At the LDA level, SrCa₅HfO₈ [#71] (remark: doubtful: it includes the strain energy of another functional's geometry) shows a mixing energy relative to Sr₆HfO₈ and Ca₆HfO₈ in the Fm3̄m structure of 14.91 meV per atom.